We ran rev-vdW-DF2//r²SCAN+rVV10 on the etch step (*O)3Si(OH) + HF(g) + H2O(g) → (*O)3SiF + H2O(g) + H2O(g) (HF replacing OH, with H2O as the proton's relay) on a-SiO₂, surface OH number density = 4.1 per nm² (at one SiO₄ unit with initial-state Si–O distances of 1.59, 1.61, 1.64 and 1.65 Å, lateral cell area 1.45 nm²) (remark: r2SCAN+rVV10 missed its lab check on barriers; one patch of a glass that a learned potential made; one site of one small amorphous model; the surface is metastable, as it has a lower form) and found that its E_a from the adsorbed state is 1.22 eV, its apparent activation barrier relative to the separated reactants is -0.10 eV and its reverse activation energy from an intermediate is 0.89 eV. When the reaction TiI* → Ti* + I* on Si-terminated C54-TiSi2(111) precovered with 8.8 Si per nm² (1.36 nm² cell) is calculated with r²SCAN+rVV10//rev-vdW-DF2 (remark: this method puts whole depositions too far uphill), the reaction energy for separately adsorbed reactants and products is 0.71 eV. We ran CCSD(T)//ωB97X-D3(BJ) on the gas-phase dissociation NbOF → NbF + O (remark: not checked against measurements; some of this molecule's thresholds have a large triples correction) and found that its bond cleavage energy at 0 K is 7.62 eV. We ran r²SCAN-D4/SMD//B3LYP-D4 on the reaction producing AlF(OH)₂(H₂O) plus Al(OH)₃(H₂O) from Al(OH)₂(OAlF(OH)(H₂O))(H₂O) and H₂O in aqueous medium (1 M undissociated species in pure water, implicit solvent only) (remark: checked against only a few measurements) and found that its reaction free energy at 25 °C is 43.5 kJ/mol.